Calculated properties

1. the reactant complex of the gas-phase protolysis MoO(NH2)3Cl + NH3 → MoO(NH2)4 + HCl, singlet: r2SCAN-D4//ωB97X-D3(BJ) (remark: not checked against measurements) enthalpy at 298 K relative to the separated reactants -36.4 kJ/mol
2. the reactant complex of the gas-phase abstraction Ru(CH2CHCH2)2(cod) + OH → Ru(cyclo[CH2CH2CHCHCH2CHCHCH])(CH2CHCH2)2 + H2O, doublet; cod: 1,5-cyclooctadiene: PBE0-D3(BJ)//ωB97X-D3(BJ) (remark: not checked against measurements) enthalpy at 298 K relative to the separated reactants -3.6 kJ/mol
3. prereaction complex for the ligand exchange ReF₆(g) + Al(CH₃)₂Cl(g) → ReClF₅(g) + Al(CH₃)₂F(g), doublet: r2SCAN-D4//ωB97X-D3(BJ) (remark: not checked against measurements; strong spin-orbit coupling is left out) enthalpy at 298 K relative to the separated reactants -37.6 kJ/mol
4. reactant-complex minimum on the gas-phase potential energy surface for the oxidative addition Ru(C₆H₆) + PH₃ → RuH(C₆H₆)(PH₂), triplet: ωB97M-V//ωB97X-D3(BJ) (ωB97X-V for some structures) (remark: not checked against measurements) enthalpy at 298 K relative to the separated reactants -138.4 kJ/mol
5. the product complex of the gas-phase protolysis Pt(NH2)F5 + NH3 → Pt(NH2)2F4 + HF, triplet: ωB97M-V//ωB97X-D3(BJ) (remark: not checked against measurements; strong spin-orbit coupling is left out) enthalpy at 298 K relative to the separated reactants -191.3 kJ/mol
6. product complex of the gas-phase protolysis ScCp2Cl + HBr → ScCp2Br + HCl, singlet: PW6B95-D3(BJ)//ωB97X-D3(BJ) (remark: not checked against measurements) enthalpy at 298 K relative to the separated reactants -49.4 kJ/mol
7. post-reaction complex of the abstraction Nb(CH₃O)₅ + O → Nb(CH₃O)₄(HCHO) + OH in the gas phase, triplet: ωB97M-V//ωB97X-D3(BJ) (remark: not checked against measurements) enthalpy at 298 K relative to the separated reactants -135.2 kJ/mol
8. product complex (PC) for the ligand exchange InF₃(g) + SiCl₄(g) → InClF₂(g) + SiCl₃F(g), singlet: ωB97M-V//ωB97X-D3(BJ) (remark: not checked against measurements) enthalpy at 298 K relative to the separated reactants -150.6 kJ/mol
9. Ta(CH₃O)₂I₃···CH₃OH precursor complex on the gas-phase protolysis pathway to Ta(CH₃O)₃I₂ + HI, singlet: PBE0-D3(BJ)//ωB97X-D3(BJ) (remark: not checked against measurements) enthalpy at 298 K relative to the separated reactants -69.5 kJ/mol
10. intermediate in the gas-phase ligand metathesis MoH(O)₂Cl + BH₃ → MoH₂(O)₂ + BH₂Cl, singlet, with both the old and the new bonds: PW6B95-D3(BJ)//ωB97X-D3(BJ) (remark: not checked against measurements) enthalpy at 298 K relative to the separated reactants -77.7 kJ/mol
11. the reactant complex of the gas-phase protolysis Ti(NH2)3F + NH3 → Ti(NH2)4 + HF, singlet: PW6B95-D3(BJ)//ωB97X-D3(BJ) (remark: not checked against measurements) enthalpy at 298 K relative to the separated reactants -33.7 kJ/mol
12. the product complex of the gas-phase protolysis Ru(MeCp)2 + HI → Ru(MeCp)I + MeCpH, singlet; MeCpH: 1-methylcyclopentadiene: PBE0-D3(BJ)//ωB97X-D3(BJ) (remark: not checked against measurements) enthalpy at 298 K relative to the separated reactants 0.1 kJ/mol
13. the product complex of the gas-phase protolysis Al(CH3CH(CH3)O)(CH3)2 + CH3C(O)OH → Al(CH3C(O)O)(CH3)2 + CH3CH(CH3)OH, singlet: PBE0-D3(BJ)//ωB97X-D3(BJ) (remark: not checked against measurements) enthalpy at 298 K relative to the separated reactants -157.8 kJ/mol
14. reactant complex of the gas-phase oxidative addition Rh(EtCp) + SiHCl3 → RhH(SiCl3)(EtCp), triplet: ωB97M-V//ωB97X-D3(BJ) (remark: not checked against measurements) enthalpy at 298 K relative to the separated reactants -62.5 kJ/mol
15. the product complex of the gas-phase ligand exchange Ti(N(CH3)2)2Cl2 + SiH2Cl2 → Ti(N(CH3)2)Cl3 + SiH2ClN(CH3)2, singlet: r2SCAN-D4//ωB97X-D3(BJ) (remark: not checked against measurements) enthalpy at 298 K relative to the separated reactants -50.6 kJ/mol
16. an intermediate of the gas-phase protolysis Pt(CH3)3Cp + HBr → Pt(CH3)2CpBr + CH4, singlet, whose only reacting bonds are the old Pt-C and the new H-C: r2SCAN-D4//ωB97X-D3(BJ) (remark: not checked against measurements) enthalpy at 298 K relative to the separated reactants 92.8 kJ/mol
17. intermediate of the gas-phase reaction Hf(CH3)2Cp2 + HOSiH2OSiH2OH → Hf(OSiH2OSiH2OH)(CH3)2Cp + CpH, singlet, whose only reacting bonds are the old H-O and the new H-C; path: direct proton transfer from the second OH; second reactant: a molecular model of a pair of neighbouring silanols; surface modeled: silica: PW6B95-D3(BJ)//ωB97X-D3(BJ) (remark: not checked against measurements) enthalpy at 298 K relative to the separated reactants -32.6 kJ/mol
18. product complex (PC) for the ligand exchange TaHF₄(g) + AlH₃(g) → TaH₂F₃(g) + AlH₂F(g), singlet: r2SCAN-D4//ωB97X-D3(BJ) (remark: not checked against measurements) enthalpy at 298 K relative to the separated reactants -138.0 kJ/mol
19. the product complex of the gas-phase protolysis Ru(C2H5)Cp(CO)2 + CH3CH2OH → Ru(CH3CH2O)(C2H5)(CO)2 + CpH, singlet: ωB97M-V//ωB97X-D3(BJ) (remark: not checked against measurements) enthalpy at 298 K relative to the separated reactants 111.6 kJ/mol
20. the reactant complex of the gas-phase protolysis Nb(NH2)3F2 + NH3 → Nb(NH2)4F + HF, singlet: PW6B95-D3(BJ)//ωB97X-D3(BJ) (remark: not checked against measurements) enthalpy at 298 K relative to the separated reactants -54.1 kJ/mol
21. intermediate of the gas-phase ligand exchange Ni(acac)2 + SiCl4 → Ni(acac)Cl + SiCl3OC(CH3)(CHC(CH3)(O)), triplet, with both the old and the new bonds; acac: acetylacetonate: PBE0-D3(BJ)//ωB97X-D3(BJ) (remark: not checked against measurements; a ground state's spin is unsure) enthalpy at 298 K relative to the separated reactants -27.6 kJ/mol
22. the product complex of the gas-phase protolysis Ti(CH3CH(CH3)O)4 + CH3OH → Ti(CH3CH(CH3)O)3(CH3O) + CH3CH(CH3)OH, singlet: PW6B95-D3(BJ)//ωB97X-D3(BJ) (remark: not checked against measurements) enthalpy at 298 K relative to the separated reactants -35.9 kJ/mol
23. Ta(CH₃O)₃F₂···CH₃OH precursor complex on the gas-phase protolysis pathway to Ta(CH₃O)₄F + HF, singlet: ωB97M-V//ωB97X-D3(BJ) (remark: not checked against measurements) enthalpy at 298 K relative to the separated reactants -76.6 kJ/mol
24. the reactant complex of the gas-phase ligand exchange Hf(CH3O)(CH3)3 + Al(CH3)3 → Hf(CH3)4 + Al(CH3O)(CH3)2, singlet: PBE0-D3(BJ)//ωB97X-D3(BJ) (remark: not checked against measurements) enthalpy at 298 K relative to the separated reactants -79.6 kJ/mol